LaAl$_{3}$Ge$_{2}$ [P6$_{3}$/mmc, No. 194], neutral point defect Al$_\text{La}$, simulation box of 48 atoms | N12 | electronic density of states near the Fermi level (within about 0.4 eV): 0.467 states/eV per atom
beta1-Cu3Al [Fm-3m], Li substituting for Al, 1 in 8 | PBEsol | electronic density of states near the Fermi level (within about 0.4 eV): 0.271 states/eV per atom